compound & system & method & remark & result \\
\hline
Ti dopant at the fcc-Cu Σ27[1-10](115) STGB & substitutional at the most open Cu site, one solute per 1.00 nm² & r²SCAN & this method missed its lab check & dopant or impurity segregation energy, bulk Cu substitutional site as zero (negative if trapped) -0.41 eV \\
Au at the coincidence interface of Cu(111) with N-terminated TiN(111) & one solute atom per 0.66 nm², matched at 4:3 surface cells, rotated by 30°, TiN strained by -2.4% and -2.4% & RPBE & not checked against measurements; an idealized interface, with no sites tried inside the TiN & E$_{seg}$,min (from a bulk Cu substitutional site, negative if bound) -0.05 eV \\